| formula | symmetry | system | method | remark | result |
|---|---|---|---|---|---|
| rhombohedral perovskite LaAlO3 | - | - | SCAN | - | effective mass of electrons 0.72 m0 |
| Bi3InSe6 | R-3m, rhombohedral | ordering with R-3m symmetry, 0% of pairs unlike | optPBE-vdW | doubtful: it includes the strain energy of another functional's geometry | total energy with respect to the R3m-ordered phase 4.488 meV atom⁻¹ |
| C4H4FN3O | P21/c, monoclinic | - | DFT-LDA | - | directionally averaged hole effective mass (harmonic mean) 3.106 m0 |
| InGa3BBi5 | R3m, rhombohedral | - | r2SCAN meta-GGA | - | enthalpy of formation 0.22 eV per atom |